1. SrGa2As2 (101) surface in No. 10, Sr termination above Ga: r²SCAN lowest empty surface level below the bottom of the conduction band 0.10 eV, directionally averaged tensile surface stress -0.2 N/m
2. Sr2CoWO6 (001) surface in No. 2, half a plane of Co termination above O: r2SCAN+U lowest empty surface level below the bottom of the conduction band 0.42 eV, directionally averaged tensile surface stress -1.4 N/m
3. CaSb2F8 (20-1) surface in No. 12, F termination above F: r2SCAN+rVV10 lowest empty surface level below the bottom of the conduction band 0.10 eV, directionally averaged tensile surface stress 0.9 N/m
4. CaIn2P2 (0001) surface in No. 194, In termination above P: r²SCAN lowest empty surface level below the bottom of the conduction band 0.52 eV, directionally averaged tensile surface stress -1.0 N/m
5. ZnMoTeO6 (013) surface in No. 18, half a plane of O termination above half a plane of Te, O (out of ZnO2), half a plane of O, Mo, O, O, half a plane of O, ZnO (out of ZnO2), half a plane of Te, ZnO2, half a plane of O and Mo: r2SCAN+rVV10 lowest empty surface level below the bottom of the conduction band 0.26 eV, directionally averaged tensile surface stress 0.3 N/m
6. cubic antiperovskite Ca3GeO in Pm-3m, (110) surface, ending in half a plane of Ca over CaGeO: r²SCAN (remark: The ionisation energy lies outside the usual range, so it may be wrong) lowest empty surface level below the bottom of the conduction band 0.25 eV, directionally averaged tensile surface stress 0.6 N/m
7. Li2Cu2TeO6 (110) surface in No. 12, O termination above Cu: r²SCAN lowest empty surface level below the bottom of the conduction band 0.40 eV, directionally averaged tensile surface stress -0.3 N/m
8. Ca5P8 (131) surface in No. 12, P termination above P and Ca5P4: r²SCAN lowest empty surface level below the bottom of the conduction band 0.34 eV, directionally averaged tensile surface stress 0.6 N/m
9. YBiO3 in Pnma, (001) surface, ending in 2 O over O: r²SCAN lowest empty surface level below the bottom of the conduction band 0.77 eV, directionally averaged tensile surface stress 1.4 N/m
10. In6MoO12 (11-20) surface in No. 148, In termination above O, O, In and O: r²SCAN lowest empty surface level below the bottom of the conduction band 0.19 eV, directionally averaged tensile surface stress 0.3 N/m
11. hexagonal Gd2O3 (01-11) surface in No. 164, O termination above Gd: r²SCAN lowest empty surface level below the bottom of the conduction band 0.21 eV, directionally averaged tensile surface stress 2.0 N/m
12. CsAl(NH2)4 (101) surface in No. 85, H (out of 3 H) termination above 2 H (out of NH2), N, N (out of NH2), 2 H (out of 3 H) and H: r2SCAN+rVV10 lowest empty surface level below the bottom of the conduction band 0.37 eV, directionally averaged tensile surface stress 0.1 N/m
13. SrMgCo2F8 (011) surface in No. 10, half a plane of MgF2 termination above F: r2SCAN+U lowest empty surface level below the bottom of the conduction band 0.43 eV, directionally averaged tensile surface stress 0.1 N/m
14. SrCaMgSbP (010) surface in No. 36, Sr termination above P: r2SCAN+rVV10 lowest empty surface level below the bottom of the conduction band 0.20 eV, directionally averaged tensile surface stress -0.9 N/m
15. Sr2ZnAsN in P21/m, (100) surface, ending in SrN over Sr: r²SCAN lowest empty surface level below the bottom of the conduction band 0.23 eV, directionally averaged tensile surface stress 1.3 N/m
16. Ba2NdMoO6 (100) surface in No. 2, half a plane of Nd termination above O: r2SCAN+U (remark: The ionisation energy lies outside the usual range, so it may be wrong; 4f levels left out) lowest empty surface level below the bottom of the conduction band 0.44 eV, directionally averaged tensile surface stress 0.4 N/m
17. AgCrHfS4 in Imma, (101) surface, ending in half a plane of Cr over Ag: r²SCAN lowest empty surface level below the bottom of the conduction band 0.83 eV, directionally averaged tensile surface stress -0.4 N/m
18. KPb2Br5 (112) surface in No. 140, half a plane of Br termination above half a plane of K2Pb2, Br, half a plane of Br and Pb: r2SCAN+rVV10 lowest empty surface level below the bottom of the conduction band 0.11 eV, directionally averaged tensile surface stress 0.1 N/m
19. BiTaO4 (100) surface in No. 30, half a plane of Bi termination above O: r²SCAN lowest empty surface level below the bottom of the conduction band 0.18 eV, directionally averaged tensile surface stress 1.1 N/m
20. InTiVF6 in C2/c, (001) surface, ending in half a plane of In over 3 F: r2SCAN+U lowest empty surface level below the bottom of the conduction band 0.13 eV, directionally averaged tensile surface stress 0.3 N/m
21. perovskite BiRhO3 (011) surface, half a plane of Rh termination above O and Bi: r²SCAN lowest empty surface level below the bottom of the conduction band 0.11 eV, directionally averaged tensile surface stress -0.4 N/m
22. MnHfO3 (0001) surface in No. 148, Mn termination above 3 O: r2SCAN+U lowest empty surface level below the bottom of the conduction band 0.52 eV, directionally averaged tensile surface stress -1.9 N/m
23. Ba3SnP3 in P21/c, (100) surface, ending in half a plane of Ba over P: r2SCAN+rVV10 lowest empty surface level below the bottom of the conduction band 0.19 eV, directionally averaged tensile surface stress 0.8 N/m
24. C30H28Co2N6O10 (100) surface in No. 2, H (out of CH2) termination above HO (out of C2H3O), O, H (out of CoHO), CoO (out of CoHO), CH, H, CHNO, CN, CH, C2H2 (out of C2H3O), C, C, CHNO, CH2, CH (out of CH2) and 2 C: r2SCAN+rVV10 lowest empty surface level below the bottom of the conduction band 0.29 eV, directionally averaged tensile surface stress 0.0 N/m
25. Ba3P6O6N8 (10-10) surface in No. 147, P termination above O: r²SCAN lowest empty surface level below the bottom of the conduction band 1.47 eV, directionally averaged tensile surface stress 0.0 N/m
26. 3R-CuCrO2 (01-15) surface, half a plane of Cu termination above CrO2: r2SCAN+U lowest empty surface level below the bottom of the conduction band 0.88 eV, directionally averaged tensile surface stress 0.5 N/m
27. HfVF6 (11-1) surface in No. 12, half a plane of F termination above F, HfVF2, F, 2 F and F: r2SCAN+U lowest empty surface level below the bottom of the conduction band 0.63 eV, directionally averaged tensile surface stress 0.0 N/m
28. Sr6Bi2AsP (010) surface in No. 14, 2 Sr termination above Bi: r2SCAN+rVV10 lowest empty surface level below the bottom of the conduction band 0.18 eV, directionally averaged tensile surface stress 0.0 N/m
29. Sr2Ru3O8 in C2/m, (110) surface, ending in O over O and Sr: r²SCAN lowest empty surface level below the bottom of the conduction band 0.17 eV, directionally averaged tensile surface stress 1.4 N/m
30. Mg5CdS6 (131) surface in No. 12, Mg5CdS6 termination above Mg5CdS6: r²SCAN lowest empty surface level below the bottom of the conduction band 0.17 eV, directionally averaged tensile surface stress 1.7 N/m
31. CaMnSi2O6 in C2/c, (110) surface, ending in O over Mn: r2SCAN+U lowest empty surface level below the bottom of the conduction band 0.45 eV, directionally averaged tensile surface stress 1.9 N/m
32. Sr3BCNCl2 in Pnma, (101) surface, ending in half a plane of Sr over C, half a plane of Sr and Cl: r²SCAN lowest empty surface level below the bottom of the conduction band 0.52 eV, directionally averaged tensile surface stress 0.8 N/m